Simulation summary

BaCaSb4 [#6], +1.6% isotropic strain within the (001) plane by DFT (PBE) => energy relative to the unstrained cell 2.706 meV/atom, mean in-plane stress, positive in tension 0.811 GPa
TiMoCoAu [#99], +1.6% isotropic strain within the (001) plane by PET-OMAD-S (machine-learned potential) => energy relative to the unstrained cell 7.227 meV/atom, mean in-plane stress, positive in tension 5.023 GPa
TiSSe, sheet, +2.4% biaxial strain in its plane by PET-OMAD-S (machine-learned potential) => energy relative to the unstrained cell 8.885 meV/atom, mean in-plane stress, positive in tension 1.718 N/m
Cu2Co2AsSb [#99], +1.5% strain applied along the [110] axis by SevenNet-l3i5 (machine-learned potential) => energy relative to the unstrained cell 0.671 meV/atom, uniaxial stress, positive in tension 0.978 GPa
HfWO4 [#123], -0.75% strain applied along the [001] axis by MACE-MPA-0 (machine-learned potential) => energy relative to the unstrained cell 0.930 meV/atom, uniaxial stress, positive in tension -3.685 GPa
InAuS3 [#15], +1.2% isotropic strain within the (100) plane by PET-OMAD-S (machine-learned potential) => energy relative to the unstrained cell 1.058 meV/atom, mean in-plane stress, positive in tension 0.657 GPa
Bi2AuCuS4 [Pm], -1.5% biaxial strain in the (001) plane by MACE-MPA-0 (machine-learned potential) => energy relative to the unstrained cell 2.294 meV/atom, mean in-plane stress, positive in tension -1.083 GPa
WMoSi4 [#12], +1% isotropic strain within the (001) plane by PET-OMAD-S (machine-learned potential) => energy relative to the unstrained cell 3.598 meV/atom, mean in-plane stress, positive in tension 4.379 GPa
CdZn3Te4 [#156], +0.5% strain applied along the [0001] axis by DFT (PBE) => energy relative to the unstrained cell 0.152 meV/atom, uniaxial stress, positive in tension 0.362 GPa
cubic BaTiO3 [#221], +1.5% strain along [110], no Poisson relaxation by vdW-DF-C09 => energy relative to the unstrained cell 3.058 meV/atom, uniaxial stress, positive in tension 5.026 GPa
PtNi3Al4 [#123], -3% strain applied along the [110] axis by SevenNet-0 (machine-learned potential) => energy relative to the unstrained cell 3.725 meV/atom, uniaxial stress, positive in tension -3.185 GPa
WO3 [#221], -2% strain applied along the [110] axis by DFT (PBE) => energy relative to the unstrained cell 4.065 meV/atom, uniaxial stress, positive in tension -4.547 GPa
Ga4P3As [#115], -0.8% isotropic strain within the (001) plane by DFT (LDA) => energy relative to the unstrained cell 1.180 meV/atom, mean in-plane stress, positive in tension -1.127 GPa
wurtzite GaP [#186], +3% isotropic strain within the (0001) plane by DFT (PBE) => energy relative to the unstrained cell 19.77 meV/atom, mean in-plane stress, positive in tension 4.921 GPa
rock-salt TiN [Fm-3m], +3.6% biaxial strain in the (001) plane by SevenNet-l3i5 (machine-learned potential) => energy relative to the unstrained cell 39.27 meV/atom, mean in-plane stress, positive in tension 17.53 GPa
alpha-Li3N, -1% strain applied along the [0001] axis by BLYP => energy relative to the unstrained cell 0.531 meV/atom, uniaxial stress, positive in tension -1.455 GPa
Fe2CoNi [#99], +0.75% strain applied along the [100] axis by EAM (force field) => energy relative to the unstrained cell 0.247 meV/atom, uniaxial stress, positive in tension 0.933 GPa
rock-salt LaP [Fm-3m], -1.2% biaxial strain in the (001) plane by DFT (PBE) => energy relative to the unstrained cell 4.787 meV/atom, mean in-plane stress, positive in tension -2.360 GPa
CaTiMoO6 [P312], +1% uniaxial strain along [0001] by DFT (r2SCAN) => energy relative to the unstrained cell 0.258 meV/atom, uniaxial stress, positive in tension 0.968 GPa
TaNbRu5Pt [#25], (001) in-plane biaxial strain of -3%, no out-of-plane cell relaxation by MACE-MPA-0 (machine-learned potential) => energy relative to the unstrained cell 57.58 meV/atom, mean in-plane stress, positive in tension -22.07 GPa
Ti3NbCo8 [#115], -2% strain applied along the [110] axis by PET-OMat-S (machine-learned potential) => energy relative to the unstrained cell 3.327 meV/atom, uniaxial stress, positive in tension -4.371 GPa
1T-TiS2 [#164], +2% isotropic strain within the (0001) plane by r2SCAN+rVV10 => energy relative to the unstrained cell 7.864 meV/atom, mean in-plane stress, positive in tension 3.439 GPa
HfW2MoN4 [P3m1], +4.5% shear strain between [1-100] and [11-20] by PET-MAD-S 1.6 (machine-learned potential) => energy relative to the unstrained cell 9.183 meV/atom, shear stress 6.461 GPa
Ga5AlAs6 [#156], +1.6% strain applied along the [1-100] axis by DFT (PBE) => energy relative to the unstrained cell 1.924 meV/atom, uniaxial stress, positive in tension 1.637 GPa
CePd2Ga2 [#129], +1.5% isotropic strain within the (110) plane by PET-OMat-S (machine-learned potential) => energy relative to the unstrained cell 0.710 meV/atom, mean in-plane stress, positive in tension 0.474 GPa
WS3 [#221], -2.4% isotropic strain within the (111) plane by rev-vdW-DF2 (remark: doubtful) => energy relative to the unstrained cell 10.85 meV/atom
Mg6CuSn [#38], +3% isotropic strain within the (001) plane by DFT (PBE) (remark: doubtful) => energy relative to the unstrained cell 7.115 meV/atom
Pb4C3Ge [#38], (010) in-plane biaxial strain of -3%, no out-of-plane cell relaxation by PET-MAD-S 1.6 (machine-learned potential) => energy relative to the unstrained cell 19.87 meV/atom, mean in-plane stress, positive in tension -5.173 GPa
In3GaSe4 [P3m1], +2% biaxial strain in the (10-10) plane, other dimensions held by MACE-MPA-0+D3(BJ) (machine-learned potential) => energy relative to the unstrained cell 4.215 meV/atom, mean in-plane stress, positive in tension 1.097 GPa
Mo2SSe3, two-dimensional (2D) nanosheet, uniaxial strain ε_xx = +1.6%, x ∥ shortest lattice vector by DFT (LDA) => energy relative to the unstrained cell 2.796 meV/atom, uniaxial stress, positive in tension 1.827 N/m
Sn5SSe2Te2 [#44], +3% isotropic strain within the (100) plane by DFT (PBEsol) => energy relative to the unstrained cell 11.87 meV/atom, mean in-plane stress, positive in tension 2.178 GPa
cubic SrTiO3 [Pm-3m], +2.25% uniaxial strain along [111], other dimensions held by optB88-vdW => energy relative to the unstrained cell 6.384 meV/atom, uniaxial stress, positive in tension 7.388 GPa